## N dangling bond (backed by two Si) near the interface of SiO2 on Si3N4 (model 2), 1.6 Å into the a-Si₃N₄ from interface 2
TASK results
remark: one site in one model; shallow levels aren't counted
stable charge with the Fermi level at the VBM of amorphous Si3N4: 0.00 e
stable charge with the Fermi level at the CBM of amorphous Si3N4: -1 e